{"compound": "Mo3 N1 Zn2", "space_group": "P4₁32", "system": "point defect V_Zn[0]", "method": "r²SCAN", "vacancy-induced Δμ_tot [μB]": 0.00}
{"compound": "Ni2 Rh1 Zr1", "space_group": "P4/mmm", "system": "(101) facet", "method": "r²SCAN", "electron work function [eV]": 4.03}
{"compound": "Ge1 Pt3", "space_group": "C2/m", "method": "r²SCAN", "formation energy per atom [eV/atom]": -0.32}
{"compound": "Sc8C3N", "space_group": "R-3m", "method": "r²SCAN", "V/N [Å^3/atom]": 17.2}
{"compound": "Cs3 Sb1 Se3", "space_group": "P2₁3", "method": "r2SCAN+rVV10", "formation energy per atom [eV/atom]": -1.16}
{"compound": "Ca4 Ge1 N4", "space_group": "P2₁/c", "method": "r²SCAN", "hydrogenic donor binding energy [meV]": 28.4, "donor Bohr radius [Å]": 16.7, "ε_static (point-charge screening)": 15.0}
{"compound": "GaCrO3", "space_group": "R-3", "system": "(0001) surface", "method": "r²SCAN", "ionisation energy [eV]": 5.34}
{"compound": "chromium dioxide", "space_group": "Pnma", "method": "r2SCAN+U, with faces that a learned potential relaxed and DFT didn't", "E_f (5 nm NP, from slabs relaxed by MLIP, not DFT) [eV/atom]": -1.931}
{"compound": "ZrTiInN", "space_group": "P63mc", "method": "r²SCAN", "V/N [Å^3/atom]": 15.9}
{"compound": "Ge3 Mn5", "space_group": "P6₃/mcm", "system": "(11-22) facet", "method": "r²SCAN", "electron work function [eV]": 4.27}
{"compound": "O4 Sn1 Ti1", "space_group": "P-42₁m", "method": "r²SCAN", "ρ_calc [g/cc]": 5.67, "energy relative to competing phases [meV atom⁻¹]": 43, "cohesive energy (E_coh) [eV/atom]": 5.77}
{"compound": "rock-salt PbSe", "space_group": "Fm-3m", "experiment": "smallest direct gap = 0.29 eV (rocksalt, 300 K)", "method": "HSE", "theoretical direct gap Eg^dir [eV]": 0.73}